## Cu2S3 [No. 166]
DFT (r2SCAN) results
remark: doubtful: it includes the strain energy of another functional's geometry
E_form: 0.0 eV per atom